First-principles data

Formula, Case, Method, Remark, "log10 of net reaction events per site per second at 150 °C, disregarding competing reactions", "log10 of net reaction events per site per second at 250 °C, disregarding competing reactions", "log10 of net reaction events per site per second at 350 °C, disregarding competing reactions"
amorphous HfO2 with 6.7 OH/nm², "reaction O-H* + Hf(MeCp)2Me(OMe) → O-Hf(MeCp)2(OMe)* + CH4 (Hf(MeCp)2Me(OMe) = methoxo(methyl)bis(methylcyclopentadienyl)hafnium) at a full inhibitor layer of ethanol (bound by EtOH + OH* → C2H5O* + H2O; 5.9 per nm²), surface cell area 1.19 nm², p = 10 Pa", transition-state theory on optB88-vdW//r2SCAN+rVV10, "not checked against measurements; a higher saddle may lie on the way; a surface atom is drawn up, over an unknown barrier; an unconfirmed saddle; one patch of a glass that a learned potential made; with estimated vibrations", -31.2, -26.1, -22.7